DD-r²SCAN gives a C substitutional on O in monoclinic ZrO$_2$ (P2$_1$/c) (O site in a shell of 3 Zr, mean radius 2.09 Å, charge states +2 and +1 with net moments of 2 μB and 1 μB respectively, the +1 state being metastable) (remark: one charge is never the lowest (negative U); the spin is unsure; such values missed their lab check) an E(q = +2, R$_{eq}$ of q = +1) − E(q = +2, R$_{eq}$ of q = +2) of 1.10 eV, a Huang–Rhys factor in charge state +2, starting from the geometry of charge state +1 of 23, an energy of the effective phonon mode at charge +2, 1D configuration coordinate for the +2/+1 transition of 41 meV, an E(q = +1, R$_{eq}$ of q = +2) − E(q = +1, R$_{eq}$ of q = +1) of 1.05 eV, a Huang–Rhys factor in charge state +1, starting from the geometry of charge state +2 of 22 and an energy of the effective phonon mode at charge +1, 1D configuration coordinate for the +2/+1 transition of 40 meV. rev-vdW-DF2 gives TiI4 adsorbed on Al-terminated Al3Ti(110) precovered with 7.1 CH3 per nm² (1.4 nm² cell) (remark: this method missed its lab check on clean surfaces; the layer has a lower arrangement that the search missed; the search may have missed a lower arrangement of the layer; the layer is metastable; it binds differently on the clean surface) a weakening of adsorption relative to the clean surface (positive if weaker) of 2.00 eV.